| compound | case | method | remark | mean F-Ga ICOHP (added F bonded to 1 Ga) [eV] | mean F-Ga bond order ICOBI (added F bonded to 1 Ga) |
|---|---|---|---|---|---|
| GaN(10-10) with 6.1 × 10¹⁴ NH2 cm⁻² replaced by F, starting from one NH2 per top Ga and one H per top N | surface area of 0.99 nm² per cell | r2SCAN+rVV10 | from a provisional projection | -7.03 | 0.65 |